Calculated properties

Compound  Symmetry  Case  Method  Remark  Surface energy γ [J m⁻²]
orthorhombic La5FeAg2  Pbam, No. 55  (010) facet, 12.2 Å thick layer  HSE  doubtful: it includes the strain energy of another functional's geometry  0.60
FeSbTe  P21/c  (001) surface, 11.7 Å film  GGA-PBEsol  doubtful: the cells may be in different spin or electronic states, so their differences needn't come from the stated change  0.96
NbPt3Al2  P4/mmm  (101) surface, 10.9 Å film  GGA-PBEsol  -  2.10
tetragonal Ba2La4As3N2  I4/mmm, No. 139  (101) facet, 4.8 Å thick layer  HISS  doubtful: it includes the strain energy of another functional's geometry  0.57
orthorhombic BaMo2F8  Immm, No. 71  (010) facet, 4.2 Å thick layer  r²SCAN  not the ground state  0.14
tetragonal Sc3RuAg2  P4/mmm, No. 123  (110) facet, 6.9 Å thick layer  PET-OMAD-S (machine-learned potential)  -  1.41
tetragonal Pd4As  P-421c, No. 114  (001) facet, 11.3 Å thick layer  TM  doubtful: it includes the strain energy of another functional's geometry  1.92
Pd3S2  R32  (10-11) surface, 8.7 Å film  PET-MAD-S 1.6 (machine-learned potential)  -  0.57
V8Pt  I4/mmm  (101) surface, 11.4 Å film  r²SCAN  -  2.85
monoclinic Rh4CoNi5  C2/m, No. 12  (100) facet, 19.1 Å thick layer  AM05  doubtful: it includes the strain energy of another functional's geometry  2.78
tetragonal ScZn2Ga2  I4/mmm, No. 139  (100) facet, 3.9 Å thick layer  r²SCAN  -  1.22
tetragonal Zr6AuAg  I4/mmm, No. 139  (100) facet, 9.0 Å thick layer  HSE  doubtful: it includes the strain energy of another functional's geometry  1.68
tetragonal ordered Ta0.5Nb0.5W  P4/mmm, No. 123  (110) facet, 6.8 Å thick layer  GGA-PBEsol  -  3.16
tetragonal Au2Cu  I4/mmm, No. 139  (001) facet, 21.9 Å thick layer  GGA-PBEsol  -  0.98
monoclinic LiBeN  P21/c, No. 14  (001) facet, 9.4 Å thick layer  HISS  doubtful: it includes the strain energy of another functional's geometry  2.78
TlAsTe2  R3m  (11-20) surface, 4.2 Å film  r²SCAN  -  0.13
orthorhombic TaAu5  Amm2, No. 38  (010) facet, 5.6 Å thick layer  r²SCAN  doubtful: the cells may differ in a second way, such as a distortion that only some of them made, so their differences needn't come from the stated change  0.92
orthorhombic Hf6CoPd2  Amm2, No. 38  (010) facet, 13.7 Å thick layer  BEEF-vdW  doubtful: it includes the strain energy of another functional's geometry  1.52
hexagonal ordered YAs0.5Sb0.5  P63/mmc, No. 194  (11-20) facet, 4.2 Å thick layer  PET-MAD-S 1.6 (machine-learned potential)  -  0.89
orthorhombic PtAg  Pmmn, No. 59  (010) facet, 7.1 Å thick layer  HSEsol+SOC  doubtful: it includes the strain energy of another functional's geometry  1.43
orthorhombic MgNiSi  Pnma, No. 62  (010) facet, 11.9 Å thick layer  HSEsol  doubtful: it includes the strain energy of another functional's geometry  1.61
tetragonal Mg3WRh4  I4/mmm, No. 139  (100) facet, 8.7 Å thick layer  WC  doubtful: it includes the strain energy of another functional's geometry  2.03
trigonal Mg2In7  P-31m, No. 162  (0001) facet, 7.3 Å thick layer  HSE  doubtful: it includes the strain energy of another functional's geometry  0.49
orthorhombic ordered Cd0.8Hg0.2S0.6Se0.4  Imm2, No. 44  (010) facet, 10.5 Å thick layer  PET-MAD-S 1.6 (machine-learned potential)  -  0.37
tetragonal Sc4Ge2O  I4/mmm, No. 139  (100) facet, 10.3 Å thick layer  vdW-DF3-opt1  doubtful: it includes the strain energy of another functional's geometry  1.42
TaCu2  P6/mmm  (11-20) surface, 6.3 Å film  PET-OMat-S (machine-learned potential)  -  2.05
Pd2InSb  P21/c  (001) surface, 9.2 Å film  GGA-PBEsol  -  1.28
trigonal PtAg2  P-3m1, No. 164  (10-11) facet, 4.6 Å thick layer  HISS  doubtful: it includes the strain energy of another functional's geometry  1.39
cubic PbF3  Fm-3m, No. 225  (001) facet, 4.5 Å thick layer  r2SCAN+rVV10+SOC  -  0.30
tetragonal Li6S2Se  I4/mmm, No. 139  (101) facet, 15.8 Å thick layer  vdW-DF  doubtful: it includes the strain energy of another functional's geometry  0.57
Sr3In4Al2  C2/m  (010) surface, 4.9 Å film  HISS  doubtful: it includes the strain energy of another functional's geometry  0.75
perovskite YGaO3  Pnma  (100) surface, 8.3 Å film  MACE-MPA-0+D3(BJ) (machine-learned potential)  -  1.51